Simulation summary

amorphous HfO₂ covered by V₃Be; r2SCAN with HSE06 band edges (remark: a learned potential made the glass; doubtful); hole barrier 4.059 eV
W(100) [Pm3̄n] covered by Co₂Si(100) [Pnma]; r2SCAN+rVV10; work of separation 5.80 J/m²; shortest distance across 2.31 Å; contact potential -1.07 eV
platinum contact on GaN, Pt(311)/GaN(101̄0), with tin on the gallium site at the interface, areal density 0.67 × 10¹⁴ cm⁻²; r2SCAN meta-GGA (remark: an idealized interface; this method failed its lab check on Si and Ge); shift of the electron barrier (doped less clean) -0.08 eV
GaP/AlP on In0.0625Al0.9375P(001); HSE06+SOC; electron barrier from the first layer into the second -0.505 eV; hole barrier from the first layer into the second 0.637 eV; calculated first layer's gap 2.072 eV; calculated second layer's gap 2.204 eV [experiment: the interface of AlP with GaP (zincblende): valence band offset 0.55 eV (GaP's edge is the higher)]
amorphous HfO₂ covered by InW; r2SCAN meta-GGA (remark: a learned potential made the glass; this method failed a lab check: effective work function on HfO₂); effective work function 3.996 eV
HfRu/SiGe(100); r2SCAN meta-GGA; interface energy 0.76 J/m²
Mo₂N(001) [I4₁/amd] covered by SrZrO₃(010) [Pnma]; r2SCAN+rVV10 (remark: an idealized interface; this method failed its lab check); inverse interface capacitance with frozen ions -1.9 m²/F; added equivalent oxide thickness with frozen ions -0.7 Å
Cu(100) [Fm3̄m]/AgIn₅Se₈(001) [P4̄2m] Schottky contact; r2SCAN+rVV10 with HSE06 band edges (remark: this method failed a lab check: a barrier's change between two metals on one substrate); electron barrier 0.24 eV; hole barrier 0.94 eV
CaMoO₄(001) [I4₁/a] covered by HfO₂(110) [Fm3̄m]; r2SCAN+rVV10; work of separation 0.74 J/m²; shortest distance across 2.18 Å; interface dipole 0.00 eV
Pd(111) [Fm3̄m] covered by HfO₂(110) [Pca2₁]; r2SCAN+rVV10 (remark: this method missed its lab check); static permittivity of the film's bulk crystal along the normal 20.6; electronic permittivity of the film's bulk crystal along the normal 4.78
amorphous ZrO₂ covered by largely disordered BaZr; r2SCAN meta-GGA (remark: a learned potential made the glass; this method failed its lab check); effective work function 3.585 eV
Ti₃Pt₅/CdTe(001); r2SCAN with HSE06 band edges (remark: this method failed its lab check); electron barrier 0.65 eV; hole barrier 0.60 eV
ScNi2Ga on GaN(000-1); r2SCAN meta-GGA; interface energy 0.32 J/m²
Cu(111) deposited on GaN(101̄0) (wurtzite type); r2SCAN+rVV10 with HSE06 band edges; electron barrier 1.51 eV [experiment: Cu on GaN: Schottky barrier for electrons 0.85 eV (XPS)]
BaZrO₃(100) [Pm3̄m] covered by SrSi₆N₈(100) [Imm2]; r2SCAN+rVV10; work of separation 1.90 J/m²; shortest distance across 1.62 Å; interface dipole 1.60 eV
amorphous Ti0.8Tm0.2O1.9 on 4H-SiC; r2SCAN with hybrid band edges (remark: a learned potential made the glass; 4f levels left out); hole barrier 2.017 eV